- m-HfO2, W interstitial defect (W_i), charge -1, spin 1/2, about C1 symmetry, nucleus: O with 4 Hf at 2.15 to 2.30 Å and 1 W at 2.28 Å, 2.28 Å from the atom with the most spin: HSE06 p-orbital spin population in the atom's PAW sphere 0.003 electrons
- alpha-quartz SiO2 (space group P3221), C on O's site next to Sn on Si's site, charge +1, spin 1/2, about C1 symmetry, nucleus: O with 1 C at 1.36 Å and 1 Si at 1.68 Å, 1.36 Å from the atom with the most spin: HSE06 (remark: this charge is never the stable one) p-orbital spin population in the atom's PAW sphere 0.071 electrons